DFT results

LDA gives Ga3 K1 Na2 Te6 in C2/m (remark: doubtful: it includes the strain energy of another functional's geometry) a heat of formation of -0.43 eV/atom.
vdW-DF predicts that a substitutional Co impurity at the Pd site (Co$_{Pd}$) (4-fold site) in Ba1 P2 Pd2 in Cmme (1 in 12) (remark: doubtful: it includes the strain energy of another functional's geometry) has a substitutional energy of 0.50 eV.
r2SCAN+rVV10 predicts that a neutral O vacancy (V$_{O}$) (3-fold site) in As2 Hf1 Mn1 O8 in I$\bar{4}$m2 (36-atom cell) (remark: not the ground state) has a M$_{tot}$ per cell of 15 μ_B and a highest spin magnetic moment among all atomic sites of 4.417 μ_B.
PBEsol gives V5Ge in Cmmm a density of states N(E) averaged over approximately E$_F$ ± 0.2 eV of 0.911 states/eV per atom.
r2SCAN gives Be1 S1 Se3 Zn3 in R3m an average electron effective mass of 0.18 m0.
r2SCAN gives a neutral Ni vacancy in NiPS in Pca21 (24-atom cell, from the pure elements) a ΔE$_f$ of 2.32 eV.
PBEsol predicts that Ga substituting for In in Sc2InAlC in P4/mmm (1 in 6) has a substitutional energy of -0.19 eV.
r2SCAN gives the Au1 Ba2 Cu1(010) surface in Amm2 (4.5 Å film) (remark: doubtful) a density of states N(E) averaged over approximately E$_F$ ± 0.2 eV of 0.644 states/eV per atom.
HSE06 gives the (11-20) surface of LaAuAsH in P3m1 (13.0 Å film) a valence band maximum below the vacuum level of 4.21 eV.
vdW-DF2 gives a substitutional Cr impurity at the W site (Cr$_{W}$) in Mo2 Te8 V1 W1 in P$\bar{6}$m2 (1 in 4) (remark: doubtful: the moment doesn't fit the electron count, so bands are partly filled on this k-mesh) a M$_{tot}$ per cell of 3.807 μ_B and a highest spin magnetic moment among all atomic sites of 0.953 μ_B.
r2SCAN predicts that the Hg1 I4 Sn1 Tl2(010) surface in C2/m (7.0 Å film) has a valence band maximum below the vacuum level of 5.45 eV.
rMS-RPBEl predicts that a substitutional Co impurity at the Cu site (Co$_{Cu}$) in Cu1 La1 Ni4 in F$\bar{4}$3m (1 in 4) (remark: doubtful: it includes the strain energy of another functional's geometry) has a substitutional energy of 0.41 eV.
HSE06 predicts that a substitutional Pb impurity at the Sr site (Pb$_{Sr}$) in F4 Pd1 Sr1 in I4/mcm (1 in 4) has a substitutional energy of 5.06 eV.
HSE06 gives Ge1 Hg1 Te4 Tl2 in I$\bar{4}$2m a calculated VBM–CBM gap of 0.75 eV.
PET-OMat-S (machine-learned potential) gives SnGe4Te5 in Cm a softest optical mode frequency at q = 0 (negative if unstable) of 38.17 cm⁻¹.
HSE06 gives a neutral Ta vacancy (V$_{Ta}$) in C2 Nb1 Ta1 in P4/nmm (32-atom cell) a density of states N(E) averaged over approximately E$_F$ ± 0.4 eV of 0.260 states/eV per atom.